DFT results

crystal  space group  system  theory  result
δ′-NbN  -  substitutional Co on the Nb site (Co_{Nb}), 1-in-24 replacement  AM05  density of states within about 0.4 eV of the Fermi energy 0.291 states/eV per atom; spin polarization near the Fermi level -17.89 %; total spin magnetic moment of the cell 2.092 μB; highest spin magnetic moment among all atomic sites 1.772 μB
ZrPd4Zn5  P4/mmm  -  optB86b-vdW  density of states within about 0.4 eV of the Fermi energy 0.439 states/eV per atom